Calculated properties

WTaSe$_2$Te$_2$ in P-6m2, uniaxially strained by +0.8% along [1-100] / rev-vdW-DF2 / volume 23.9 Å³/atom